First-principles data

zinc-blende boron nitride, Si_B-V_B pair, charge 0, spin 1, about Cs symmetry, nucleus: B with 4 N at 1.52 to 1.59 Å, 3.06 Å from the atom with the most spin, mean of 2 alike
functional: HSE06
quadrupole coupling eQVzz/h of ¹¹B: -0.49 MHz
field-gradient asymmetry η: 0.62
net spin on the atom (in its Voronoi cell): -0.001 electrons
net s spin on the atom (in its PAW sphere): -0.003 electrons
net p spin on the atom (in its PAW sphere): -0.006 electrons